First-principles data

Calculations on YAgIn in P-6m2, No. 187 with DFT-r2SCAN yield an interband ε2 (0.5 eV) of 11, an interband ε2 (0.75 eV) of 14, an interband ε2 (1 eV) of 24, an interband ε2 (1.25 eV) of 22, an interband ε2 (1.5 eV) of 19 and an interband ε2 (2 eV) of 15.